hydrogen transfer from adsorbed CHNH$_{2}$ to the Si-terminated HfSi(210) surface (b < c < a setting) to form adsorbed CNH$_{2}$ was studied in RPBE//rev-vdW-DF2, where its activation barrier from the adsorbed reactant equals 1.16 eV.
LaMgRh (Pnma) (r2SCAN structure, axes b < a < c) was studied in r²SCAN + Boltzmann transport with a constant mean free path (remark: this method missed its lab check; so anisotropic that a polycrystal's value can lie far from the mean), where its ordinary weak-field Hall coefficient at 295 K (negative if electron-like) (field along a) equals -4.75 ×10⁻¹⁰ m³/C, its ordinary weak-field Hall coefficient at 295 K (negative if electron-like) (field along b) equals -4.49 ×10⁻¹⁰ m³/C, its ordinary weak-field Hall coefficient at 295 K (negative if electron-like) (field along c) equals 0.559 ×10⁻¹⁰ m³/C and its ordinary weak-field Hall coefficient at 295 K (negative if electron-like) (averaged over directions) equals -2.90 ×10⁻¹⁰ m³/C.
Within PBE0-D3(BJ)//ωB97X-D3(BJ), the gas-phase reaction HfCl4 + SiF(OH)(OSiH3)2 → Hf(OSiF(OSiH3)2)Cl3 + HCl (second reactant: a molecular model of a silanol beside a fluoride; surface modeled: silica) (remark: not checked against measurements) is found to have a reaction enthalpy at 298 K of -8.0 kJ/mol.
Within rev-vdW-DF2, the CHCHCHCHC/Ir(211) adsorption system is found to have a net Bader charge on the adsorbate of -0.54 e, a work function change on adsorption (one adsorbate per 1.09 nm²) of -0.58 eV and a highest harmonic wavenumber of the adsorbate of 3056 cm-1.
Within LAK on r²SCAN geometries, an O atom (bonded to 2 In and 2 Zn at 2.00 to 2.18 Å) in a-InGaZnO$_{4}$ (low density, 5.24 g/cc) (defect-free, quenched sample 8) (remark: such values missed their lab check; a learned potential made the glass) is found to have a quadrupole coupling C_Q of ¹⁷O of -2.28 MHz.
gaseous AlH3 was studied in PBE0-D3(BJ), where its dipole moment equals 0.00 D, its HOMO energy equals -8.57 eV, its theoretical HOMO-LUMO gap equals 6.80 eV, its zero-point energy equals 48.1 kJ/mol and its standard entropy at 298 K equals 208 J/(mol K).
the Cl-for-O substitution in amorphous Ga-Zn oxide with 1 Ga to every 5 Zn (at an O site originally bonded to Ga at 1.82 Å, Zn at 1.94 Å, Zn at 2.07 Å, Zn at 2.11 Å, Fermi level at the conduction band minimum, against ½Cl2 and ½O2) was studied in HSE06 (relaxed in HSE06) (remark: a learned potential made the glass; not checked against measurements; one site in one model; the ion has left its site, so it's more like an interstitial near a neutral vacancy), where its formation energy (charge -1) equals 2.26 eV.
Within CCSD(T)//ωB97X-D3(BJ), the gas-phase dissociative ionization e⁻ + SiOFBr → SiOF + Br⁺ + 2 e⁻ (remark: not checked against measurements) is found to have a thermochemical threshold energy at 0 K of 15.33 eV.
An O atom (bonded to 3 In and 1 Ga; 2.55 Å from the defect) at interstitial H (charge -1; as H on metal; nearest metals In at 1.8 Å, In at 2.2 Å, In at 2.5 Å, In at 3.0 Å and In at 3.2 Å) in a-In-Ga-O (cation ratio In:Ga = 2:1) was studied in r²SCAN (remark: not checked against measurements; a learned potential made the glass; usually not the lowest form at this charge; includes a lasting rearrangement of the glass; without the cell's charged background, about 0.2 eV higher per unit of positive charge; with the core hole its sign may differ), where its initial-state O 1s binding-energy shift (relative to its element's mean in the defect-free film) equals 0.09 eV and its initial-state O 1s binding-energy shift (relative to the same atom without the defect) equals 0.03 eV.
Hafnium at a substitutional site (HfC) in cubic diamond (C) (neutral, 1e20 defects/cm³) was studied in r²SCAN + T-matrix and Boltzmann transport (remark: this method missed its lab check), where its lattice thermal conductivity at 300 K (free paths limited by boundaries to 20 nm) equals 58.3 W/(m K), its lattice thermal conductivity at 300 K (free paths limited by boundaries to 100 nm) equals 143 W/(m K) and its lattice thermal conductivity at 300 K (free paths limited by boundaries to 1000 nm) equals 237 W/(m K).
the reaction Ru(dmbd)(CO)3* + O* → Ru(CO)3* + CH3C(CH2)C(CH2)(CH3)O* on Ru(0001) (dmbd: 2,3-dimethylbutadiene) was studied in rev-vdW-DF2 (remark: this method missed its lab check; a ligand is bound by another atom than usual; only an estimate, as no saddle converged), where its activation barrier from the separately adsorbed reactants equals 2.30 eV.
Within RPBE, Ru5 cluster on Rh(111) (lowest form found, unreacted with the surface) (remark: the same calculation in r2SCAN+rVV10 missed its lab check) is found to have a binding energy per atom against isolated adatoms (positive if bound) of 0.80 eV, an energy to detach one atom as an isolated adatom of 0.91 eV, an energy per atom relative to the bulk metal of 1.20 eV, a binding energy per atom against free atoms (positive if bound) of 4.78 eV and an energy to split into adsorbed clusters of 3 and 2 atoms of 1.46 eV.
a single gas-phase pair of neutral N and Tc atoms (lowest electronic state found, head-on collision, by centre-of-mass energy) was studied in scalar-relativistic LDA (remark: not checked against measurements), where its distance of closest approach (at 1 eV) equals 1.214 Å, its distance of closest approach (at 3 eV) equals 1.184 Å, its distance of closest approach (at 10 eV) equals 1.108 Å, its distance of closest approach (at 30 eV) equals 0.983 Å, its distance of closest approach (at 100 eV) equals 0.804 Å and its distance of closest approach (at 300 eV) equals 0.624 Å.
An O atom (in C8H12HfNO2; bonded to C and Hf; accepting an H bond from O; one of 2 alike) of the adsorbed product of the step O-Hf(C5H5)(NMe2)2* + HCOOH → O-Hf(C5H5)(NMe2)(O2CH)* + HNMe2 (earlier: HfCp(NMe2)3 binds at O-H and loses NMe2 as HNMe2) on α-cristobalite SiO2(101) with 4.9 single silanols per nm² (coverage 0.61 per nm²) was studied in HSE06 ΔSCF on r²SCAN+rVV10 geometries (remark: not checked against measurements; the product may have lower forms), where its core-level O 1s binding-energy shift (relative to O bonded to C in gaseous HCOOH) equals -0.86 eV.
dissociative ionization of gaseous PCl$_{2}$(SH) to PCl$_{2}$⁺ + SH + 2e⁻ by electron impact was studied in B2GP-PLYP-D3(BJ)//ωB97X-D3(BJ) (remark: not checked against measurements), where its thermochemical threshold energy at 0 K equals 11.16 eV.
adsorbed SiH$_{3}$Cl on Si-terminated tetragonal WSi$_{2}$(112) was studied in r²SCAN+rVV10//rev-vdW-DF2 (remark: the same calculation in rev-vdW-DF2 missed its lab check on binding energies), where its harmonic free energy of adsorption at 10 Pa (200 °C) equals 0.73 eV, its harmonic free energy of adsorption at 10 Pa (300 °C) equals 0.94 eV and its harmonic free energy of adsorption at 10 Pa (400 °C) equals 1.14 eV.
A silicon-on-oxygen substitution (SiO) in ferroelectric LiNbO$_{3}$ (R3c) was studied in HSE (remark: the host's gap is unsure), where its transition level above valence band (+4/+2) equals 4.31 eV, its transition level below conduction band (+4/+2) equals 0.92 eV, its transition level above valence band (+2/+1) equals 4.34 eV, its transition level below conduction band (+2/+1) equals 0.89 eV, its transition level above valence band (+1/-1) equals 4.72 eV and its transition level below conduction band (+1/-1) equals 0.51 eV.
Within B2GP-PLYP-D3(BJ)//ωB97X-D3(BJ), the gas-phase dissociation CF3OCH3 → CF3OCH2 + H (parent molecule: methyl trifluoromethyl ether) (remark: not checked against measurements) is found to have a bond dissociation energy at 0 K of 4.19 eV.
the dissociation of adsorbed WO(N(CH$_{3}$)$_{2}$) into adsorbed WO and adsorbed N(CH$_{3}$)$_{2}$ on W(110) was studied in harmonic transition-state theory on rev-vdW-DF2 (remark: this method missed its lab check on barriers), where its log10 of the forward rate constant in s⁻¹ (200 °C) equals 0.8, its log10 of the forward rate constant in s⁻¹ (300 °C) equals 3.0, its log10 of the forward rate constant in s⁻¹ (400 °C) equals 4.5 and its log10 of the backward rate constant in s⁻¹ (300 °C, per site at unit coverages) equals 9.6.
the gas-phase dissociation Mo(NMe2)2⁻ → Mo(NMe2) + NMe2⁻ was studied in ωB97M-V//ωB97X-D3(BJ) (remark: not checked against measurements), where its dissociation energy at 0 K equals 3.24 eV.
Within r²SCAN+rVV10, the reaction Ru(chd)(CO)2* + H2 → Ru(chd)(CO)2(H2) (which leaves the surface) on amorphous Si3N4 with 4.3 NH2 and 4.3 NH per nm², carrying the product of Ru(chd)(CO)3 → Ru(chd)(CO)2* + CO (1.16 nm² cell) (remark: one patch of a glass that a learned potential made; the slab has a lower form) is found to have a Bader charge of the reacting N atom at the transition state of -1.56 e and a Bader charge of the reacting Ru atom at the transition state of 0.79 e.
Within B2GP-PLYP-D3(BJ)//ωB97X-D3(BJ), electron-impact ion-pair formation from gas-phase Ta(GeH$_{3}$)Cl$_{4}$ giving Ta(GeH$_{3}$)Cl$_{3}$⁺ and Cl⁻ (remark: not checked against measurements) is found to have a thermochemical threshold energy at 0 K of 7.45 eV.
Within r²SCAN, Mo_Ni substitution at the Σ3 (112)[1$\bar{1}$0] STGB in CsCl-type NiAl (1.24 solute atoms per nm²) (remark: not checked against measurements) is found to have a segregation energy from the same sort of site in bulk NiAl (negative if bound) (most stable site) of -0.44 eV.
Within ωB97M-V//ωB97X-D3(BJ), the gas-phase dissociative ionization e⁻ + iPr-amd → (CH3)2CHNC(CH3)N + iPr⁺ + 2 e⁻ (parent molecule: the neutral radical of the N,N'-diisopropylacetamidinato ligand) (remark: not checked against measurements) is found to have a thermochemical threshold energy at 0 K of 10.38 eV.